First-principles data

At the r2SCAN level, Ir_Nb in a-NbN (averaged over sites) (remark: not checked against measurements; a learned potential made the glass; some hops don't start from their lowest state; sites were chosen for an easy hop of the host's atom) shows a binding energy with an adjacent niobium vacancy, positive when binding is favorable of -0.33 eV. At the PBEsol on r2SCAN geometries level, Mg_Nb in a-NbN (averaged over sites) (remark: not checked against measurements; a learned potential made the glass; only 2 sites gave a value; sites were chosen for an easy hop of the host's atom) shows a binding energy with an adjacent niobium vacancy, positive when binding is favorable of 0.07 eV, an energy barrier for hopping into an adjacent Nb vacancy of 0.81 eV and a vacancy-hop activation energy relative to Nb self-diffusion (migration barrier difference minus binding energy) of -1.60 eV.